Task: estimate the HSE06@PBE result for the (11-20) surface of CdMgTe2 in P3m1 (11.4 Å film).
Answer: E_vac − E_VBM 6.0 eV